Simulation summary

Within r2SCAN+D3(BJ)-ATM, ordered Mg0.5Zn0.5Se0.75S0.25 (C2, #5) is found to have a mean electronic relative permittivity of 5.019 and a long-wavelength refractive index (mean over directions) of 2.240.
SrGa2S4 (I422) was studied in EV93, where its mean electronic relative permittivity equals 4.711, its long-wavelength refractive index (mean over directions) equals 2.171 and its birefringence (extraordinary less ordinary index) equals 0.236.
Within r2SCAN+D3(BJ), ZnAl2TiO6 (R3, #146) is found to have a mean electronic relative permittivity of 4.249, a long-wavelength refractive index (mean over directions) of 2.061 and a birefringence (extraordinary less ordinary index) of -0.088.
Within DFT-PBEsol, KH2N (P21/m, #11) is found to have a mean electronic relative permittivity of 2.781 and a long-wavelength refractive index (mean over directions) of 1.668.
Pb3GeS4 (Amm2, #38) was studied in DFT-PBEsol (remark: doubtful), where its mean electronic relative permittivity equals 17.36 and its long-wavelength refractive index (mean over directions) equals 4.167.
Within DFT-r2SCAN, ZnIn2S2TeSe (P1) is found to have a mean electronic relative permittivity of 6.627 and a long-wavelength refractive index (mean over directions) of 2.574.
BaSr2La4O9 (R3, #146) was studied in DFT-PBEsol, where its mean electronic relative permittivity equals 4.233, its long-wavelength refractive index (mean over directions) equals 2.058 and its birefringence (extraordinary less ordinary index) equals -0.014.
Within DFT-PBEsol, ordered IrBiTe0.25Se0.75 (R3, #146) (remark: doubtful) is found to have a mean electronic relative permittivity of 25.89 and a long-wavelength refractive index (mean over directions) of 5.088.
Within DFT-r2SCAN, Ca2CdAs2 (Cmc21, #36) is found to have a mean electronic relative permittivity of 9.179 and a long-wavelength refractive index (mean over directions) of 3.030.
KCaBiI6 (P312, #149) ((0001)-plane biaxial strain: +1.6%, cell clamped out of plane) was studied in r2SCAN+D3(BJ)-ATM, where its mean electronic relative permittivity equals 3.762, its long-wavelength refractive index (mean over directions) equals 1.940 and its birefringence (extraordinary less ordinary index) equals -0.138.
RbK3Na4S4 (I4mm) (+1.8% shear strain between [100] and [001]) was studied in r2SCAN+D4, where its mean electronic relative permittivity equals 3.260 and its long-wavelength refractive index (mean over directions) equals 1.806.
Within EV93, YAlPAs (P3m1, #156) is found to have a mean electronic relative permittivity of 8.117 and a long-wavelength refractive index (mean over directions) of 2.849.
GaTaO4 (C2/m, #12) was studied in DFT-r2SCAN, where its mean electronic relative permittivity equals 3.948 and its long-wavelength refractive index (mean over directions) equals 1.987.
Within DFT-r2SCAN, Ba3Lu4O9 (R32, #155) ((0001)-plane biaxial strain: +2%, cell clamped out of plane) is found to have a mean electronic relative permittivity of 3.979, a long-wavelength refractive index (mean over directions) of 1.995 and a birefringence (extraordinary less ordinary index) of 0.033.
ordered Ba0.5Sr0.5ZrO3 (I-42m, #121) was studied in DFT-PBEsol, where its mean electronic relative permittivity equals 4.817, its long-wavelength refractive index (mean over directions) equals 2.195 and its birefringence (extraordinary less ordinary index) equals 0.028.
Within DFT-r2SCAN, BaCaOsO6 (P3, #143) (remark: doubtful: two programs disagree under PBEsol) is found to have a mean electronic relative permittivity of 6.099 and a long-wavelength refractive index (mean over directions) of 2.470.
BeCdHgS3 (P3m1, #156) was studied in DFT-PBEsol (remark: doubtful), where its mean electronic relative permittivity equals 7.301, its mean lattice thermal conductivity at 300 K equals 1.395 W/(m K), its lattice thermal conductivity across the c axis at 300 K equals 1.563 W/(m K), its lattice thermal conductivity along the c axis at 300 K equals 1.058 W/(m K), its mean lattice thermal conductivity at 300 K with a single isotope of each element equals 1.405 W/(m K) and its long-wavelength refractive index (mean over directions) equals 2.702.
NaB2NbO6 (R-3, #148) was studied in AM05, where its mean electronic relative permittivity equals 3.838, its long-wavelength refractive index (mean over directions) equals 1.959 and its birefringence (extraordinary less ordinary index) equals -0.366.
YAgSSe (Cmm2, #35) (+2.25% [010] uniaxial strain) was studied in DFT-PBEsol (remark: doubtful), where its mean electronic relative permittivity equals 9.115 and its long-wavelength refractive index (mean over directions) equals 3.019.
ordered Mg0.5Cd0.5Se (Cm, #8) was studied in DFT-PBEsol, where its mean electronic relative permittivity equals 5.954 and its long-wavelength refractive index (mean over directions) equals 2.440.
Within DFT-r2SCAN, LiS (P-1, #2) is found to have a mean electronic relative permittivity of 4.651 and a long-wavelength refractive index (mean over directions) of 2.157.
Sr2CaSnSe4 (P2/m, #10) was studied in DFT-r2SCAN, where its mean electronic relative permittivity equals 6.412 and its long-wavelength refractive index (mean over directions) equals 2.532.
YAuS2 (C2/m, #12) was studied in DFT-r2SCAN, where its mean electronic relative permittivity equals 5.592 and its long-wavelength refractive index (mean over directions) equals 2.365.
Within DFT-PBEsol, LiCd2InSe2S2 (Fmm2, #42) (remark: doubtful) is found to have a mean electronic relative permittivity of 6.228 and a long-wavelength refractive index (mean over directions) of 2.496.